DFT results

Crystal; Case; Theory; Molar entropy at 298 K and 1 bar referenced to the isolated reactants [J/(mol K)]; Hirshfeld partial charge summed over the first reactant's atoms [e]
W(CH3)6···HCOOH precursor complex on the gas-phase protolysis pathway to W(HCOO)(CH3)5 + CH4; singlet; ωB97X-D3(BJ); -190.0; -0.19